formula & space group & system & theory & V/N [Å³/atom] \\
\hline
Ga$_{4}$P$_{2}$SbAs & #8 & 1/1 SL & PBEsol & 22.7 \\
AlGaAsSb & #6 & 3/3 SL & PET-OMat-S (machine-learned potential) & 26.9 \\
Ba$_{2}$F$_{2}$BrCl & #99 & 1/1 SL & PBE+SOC & 25.3 \\
Ag$_{2}$InGaSe$_{4}$ & #82 & 3/3 SL & r2SCAN & 26.5 \\
AlGaCO & #160 & 2/2 SL & MACE-MPA-0 (machine-learned potential) & 12.3 \\
ordered NiSb$_{0.5}$As$_{0.5}$ & #187 & - & PBEsol & 15.4 \\
GaBIn$_{2}$P$_{4}$ & #115 & 3/3 SL & PET-MAD-S 1.6 (machine-learned potential) & 20.3 \\
ordered PdGe$_{0.5}$Si$_{0.5}$ & #31 & - & PBE & 15.8 \\